{"compound": "Gd₆Y₆Al₁₆Si₃O₄₈", "space_group": "R3, #146", "method": "r²SCAN", "remark": "the magnetic order is undecided", "magnetic moment [μB per atom]": 0.00}
{"compound": "CsTi₁₂B₆O₆N₆", "space_group": "P6̄2m, #189", "method": "r2SCAN+rVV10", "volume per atom [A^3/atom]": 11.4}
{"compound": "RbAgTe", "space_group": "Pmma, #51", "method": "r²SCAN", "volume per atom [A^3/atom]": 37.7}
{"compound": "Na₃Ti₆O₁₄", "space_group": "Pm, #6", "method": "r²SCAN", "E_form [eV atom⁻¹]": -2.95}
{"compound": "BaGe", "space_group": "P212121", "method": "r²SCAN", "E_form [eV atom⁻¹]": -0.67}
{"compound": "W₇PoO₂₄", "space_group": "P1̄, #2", "method": "r2SCAN+U", "bulk modulus B0 [GPa]": 55}
{"compound": "RhBi₄(113) surface", "space_group": "Fddd, #70", "method": "r2SCAN+rVV10", "specific surface energy [J/m^2]": 0.48}
{"compound": "Rb₂CaCdF₆", "space_group": "I4/m, #87", "method": "r²SCAN", "ε_elec from r2SCAN": 2.18}
{"compound": "Li₂Ta₇Se₁₂", "space_group": "P3̄1m, #162", "method": "r²SCAN", "bulk modulus B0 [GPa]": 73}
{"compound": "GaCl₃", "space_group": "P2₁/c, #14", "method": "r2SCAN, averaged at 300 K, over all directions", "⟨mh*⟩ [m_e]": 4.77}
{"compound": "beta-Mg₂Si", "method": "derived from HSE06, and from the study of doping limits (r2SCAN, against HSE06's band edges)", "Fermi energy range ΔEF between the two doping limits [eV]": 1.54}
{"compound": "Sr₃La(CN₂)₂F₅(112̄) surface", "space_group": "Cm, #8", "method": "r²SCAN", "specific surface energy [J/m^2]": 0.68}
{"compound": "CsAsSe₂", "space_group": "C2/c, #15", "method": "r²SCAN", "magnetic moment [μB per atom]": 0.00}
{"compound": "Ca₂BiBr", "space_group": "C2/c, #15", "method": "r²SCAN", "E_form [eV atom⁻¹]": -1.51}
{"compound": "cubic GeTe", "space_group": "Fm3̄m, #225", "measured": "density = 5.97 g/cm³ (NaCl type, solid at the melting point); GeTe (R3m): cohesive energy = 589 kJ/mol (heats of formation)", "method": "r2SCAN+rVV10", "density ρ [g/cm3]": 6.33, "energy relative to competing phases [meV atom⁻¹]": 49, "cohesive energy of the solid [eV atom⁻¹]": 3.30}
{"compound": "Ni₂Cu₃Zn₄Sn", "space_group": "R3m, #160", "method": "HSE", "density ρ [g/cm3]": 8.57, "energy relative to competing phases [meV atom⁻¹]": 47}